Computed values

Crystal, Method, Remark, Harmonic free energy of adsorption at 10 Pa (200 °C) [eV], Harmonic free energy of adsorption at 10 Pa (300 °C) [eV], Harmonic free energy of adsorption at 10 Pa (400 °C) [eV]
adsorbed CH₃ on Al-terminated NiAl(100), rev-vdW-DF2, this method missed its lab check on binding energies, -1.54, -1.32, -1.10
"SiClI₃–MoSi₂(110) adsorption system (tetragonal substrate, molybdenum/silicon surface termination)", rev-vdW-DF2, this method missed its lab check on binding energies, -1.78, -1.51, -1.24
Al(CH₃)F₂/RuAl(110) with mixed Al/Ru termination, optB88-vdW//rev-vdW-DF2, the same calculation in rev-vdW-DF2 missed its lab check on binding energies, -0.33, -0.06, 0.21
cyclo[CH(CH₃)CH₂CH₂CH₂CH₂] on the Al-terminated D0₂₃-ZrAl₃ (110) facet, r2SCAN+rVV10//rev-vdW-DF2, the same calculation in rev-vdW-DF2 missed its lab check on binding energies, 0.72, 0.96, 1.19
cyclo[CH2CH2CH2CH2CH2CH2] adsorbed on Ir(100), r2SCAN+rVV10//rev-vdW-DF2, the same calculation in rev-vdW-DF2 missed its lab check on binding energies, 0.14, 0.37, 0.60
"ring fragment cyclo[C(CHCH₃)CHCHCHCH] on Ni/Si-terminated NiSi(010), axes b < a < c", RPBE//rev-vdW-DF2, the same calculation in rev-vdW-DF2 missed its lab check on binding energies, 0.04, 0.36, 0.67
CH₃I on Al/Cu-terminated θ-CuAl₂(101), optB88-vdW//rev-vdW-DF2, the same calculation in rev-vdW-DF2 missed its lab check on binding energies, 0.60, 0.81, 1.02
adsorbed SiH₃OC(CF₃)(CHC(CF₃)(O)) on Rh(100), optB88-vdW//rev-vdW-DF2, "the same calculation in rev-vdW-DF2 missed its lab check on binding energies; some starts fell apart, so it may be short-lived", -1.26, -0.94, -0.63
AlH3 adsorbed on Al-terminated Ni2Al3(10-11), RPBE//rev-vdW-DF2, the same calculation in rev-vdW-DF2 missed its lab check on binding energies, -0.67, -0.42, -0.16
adsorbed HI on Pt(111), rev-vdW-DF2, "this method missed its lab check on binding energies; some starts fell apart, so it may be short-lived", 0.32, 0.53, 0.74
SiClI₃/CoSi₂(110) with mixed Co/Si termination, optB88-vdW//rev-vdW-DF2, the same calculation in rev-vdW-DF2 missed its lab check on binding energies, 0.14, 0.41, 0.67
"AlH(CH₃)I on η2-CuAl(001), Al/Cu termination, axes chosen so that b < c < a", RPBE//rev-vdW-DF2, the same calculation in rev-vdW-DF2 missed its lab check on binding energies, -0.06, 0.22, 0.49